With MACE-MPA-0 (machine-learned potential), we obtain for Ba2Sr2IrS6 (#155) a bulk elastic modulus of 24 GPa.
Calculations on a neutral O interstitial in In5AlPSb5 (P1) (36-atom cell, from the pure elements) with PBEsol+D3(BJ) (remark: doubtful: it includes the strain energy of another functional's geometry) yield an E_f of -2.5 eV.
Calculations on a (010) slab of Cd3HgS3Se (#8) (film 4.2 angstroms in thickness) with GGA-PBEsol yield an IP of 5.9 eV.
Calculations on a (110) slab of HfTiMnRh (#99) (film 6.5 angstroms in thickness) with r2SCAN+rVV10 (remark: doubtful) yield a surface energy of 2.3 J/m^2.
Calculations on a neutral Pd vacancy in MnPd2O6 (P-31m) (27-atom cell) with GGA-PBEsol yield a computed ε(lowest unoccupied) − ε(highest occupied) of 0.000 eV.
With GGA-PBEsol, we obtain for a neutral Zn-on-Ga antisite in YZnGa2 (#123) (supercell size: 32 atoms) a density of electronic states g(E) within roughly 0.4 eV on either side of the Fermi level of 0.362 states/eV per atom.
Calculations on Ag substituting for Zn (site 2 of 2) in β-ZnP2 (P21/c) (1 in 16) with GGA-PBEsol (remark: doubtful) yield a ΔE_sub of 1.0 eV.
With rev-vdW-DF2, we obtain for the (100) surface of Pd3Au3Cu2 (Immm) (9.8 Å film) a density of electronic states g(E) within roughly 0.2 eV on either side of the Fermi level of 0.531 states/eV per atom.
Calculations on a neutral Ni-on-Si antisite in CaCoNiSi2 (#119) (25 atoms per supercell, pure elements as reference) with r2SCAN+rVV10 yield an E_f of 1.8 eV.
Calculations on a neutral Sn vacancy in a sheet of InSnSe3 (30-atom cell, from the pure elements) with HSE06 hybrid DFT (remark: doubtful: it includes the strain energy of another functional's geometry) yield an E_f of 1.9 eV.
With HSE06 hybrid DFT, we obtain for K4Pd2H6BrCl (#44) a density ρ of 2.926 g/cm³, an average distance from each atom to its closest neighbor of 2.075 Å, a cell parameter a of 7.888 Å, a b of 9.340 Å, a cell parameter along the c axis of 7.560 Å and a mean shortest distance from Cl to any other atom of 2.451 Å.
With N12, we obtain for Hg2Zn6SeSTe6 (#8) a ΔHf of -0.4 eV per atom.
With BLYP+D3, we obtain for the (100) surface of BaSr3Sb2O (I4mm) (12.4 Å film) (remark: doubtful: it includes the strain energy of another functional's geometry) a surface energy of 1.0 J/m^2.
With HSE06 hybrid DFT, we obtain for a (100) slab of tetragonal perovskite CsSrCl3 (film 7.8 angstroms in thickness) a surface energy of 0.2 J/m^2.
With mBEEF, we obtain for a (001) slab of VPtB (#63) (film 7.3 angstroms in thickness) a work function of 4.7 eV.
With r2SCAN meta-GGA, we obtain for a slab cut parallel to the (110) plane of MoMnAs (roughly 8 angstroms thick, using the ordered phase's crystallographic axes, outermost manganese atoms replaced by titanium) a density of electronic states g(E) within roughly 0.2 eV on either side of the Fermi level of 0.559 states/eV per atom.
With r2SCAN meta-GGA, we obtain for Zn-site B in Cu2ZnSiS4 (#31) (site fraction 1/4) a cell parameter a of 7.354 Å, a b of 6.312 Å, a cell parameter along the c axis of 6.011 Å, an average distance from the impurity site to the 4 nearest atoms of 1.993 Å and a ΔV/V (per-atom volumes) of -2.650 %.
With DFT-LDA, we obtain for Na2TlPO4 (#121) a computed widest gap in the density of states around EF of 3.399 eV and a computed ε(lowest unoccupied) − ε(highest occupied) of 3.399 eV.
Calculations on Co2Pt2Cu5 (#44) with MACE-MPA-0 (machine-learned potential) yield a bulk elastic modulus of 161 GPa.
Calculations on a neutral Ga-on-P antisite (site 1 of 4) in In6GaP4As3 (P1) (28-atom cell) with GGA-PBEsol (remark: doubtful) yield a cell spin magnetic moment of 0.239 Bohr magnetons and a maximum spin magnetic moment on a single atom of 0.027 Bohr magnetons.
Calculations on Y3MnAl3Ge2 (P-62m) with r2SCAN meta-GGA (remark: doubtful) yield a second-order elastic constant C44 of 92.03 GPa, a maximum zone-centre phonon frequency ω_max of the modelled cell of 305.2 cm^-1, a μ_orb of the most magnetic element of 0.007 Bohr magnetons, a VRH Poisson's ratio of 0.187, an aggregate compressional wave velocity VP of 5.815 km/s and a transverse elastic wave velocity in the polycrystal of 3.609 km/s.
With GGA-PBEsol, we obtain for HfTi4C5 (#87) a density of electronic states g(E) within roughly 0.2 eV on either side of the Fermi level of 0.148 states/eV per atom, an arithmetic mean of the Voigt and Reuss shear moduli of 184.7 GPa, a Hill-averaged Young's modulus of 448.1 GPa, a second-order elastic constant C11 of 528.3 GPa, a second-order elastic constant C12 of 135.2 GPa and a second-order elastic constant C13 of 118.8 GPa.
With r2SCAN meta-GGA, we obtain for ScRh4Ga3 (R-3m) a ΔHf of -0.9 eV per atom.
With r2SCAN+SOC, we obtain for Ge-site Ga in Ca2PtGe3 (#191) (site fraction 1/12) a density of electronic states g(E) within roughly 0.4 eV on either side of the Fermi level of 0.292 states/eV per atom.